Computed values

| Formula | Space group | Method | Distance to the next valence band [eV] |
|---|---|---|---|
| NaAg2PSe4 | I-42m, No. 121 | r²SCAN+rVV10 | 0.88 |
| double perovskite Cs2NaYBr6 | - | r²SCAN+rVV10 | 0.00 |
| ordered Na0.375Li0.625Cl | R-3m, No. 166 | DFT (r2SCAN) | 0.00 |
| BaYS2F | P4/mmm | r²SCAN+rVV10 | 1.16 |
| Cs3BaMg2F9 | P-3m1, No. 164 | DFT (r2SCAN) | 0.01 |
| LiNb3Rh4Bi4 | I-42m, No. 121 | DFT (r2SCAN) | 0.01 |
| Li2CaP2O7 | R32 | DFT (r2SCAN) | 0.00 |
| Ba8P5At | I-4, No. 82 | r²SCAN+rVV10 | 0.01 |
| KNaCdTe2 | I-4m2 | r²SCAN+rVV10 | 0.24 |
| ordered Mg0.5Cd0.5S | P1, No. 1 | DFT (r2SCAN) | 0.07 |
| Rb2PtP2 | Cmcm, No. 63 | r²SCAN+rVV10 | 0.91 |
| SnGe2S6 | C2/c, No. 15 | r²SCAN+rVV10 | 0.03 |
| C14N4Cl4F6 | P-1, No. 2 | r²SCAN+rVV10 | 0.14 |
| Cs6Dy21S34Cl | C2/m, No. 12 | r²SCAN+rVV10 | 0.01 |
| MgZnO2 | Pmc21 | DFT (r2SCAN) | 0.01 |
| Rb4PoO4 | P-1 | DFT (r2SCAN) | 0.01 |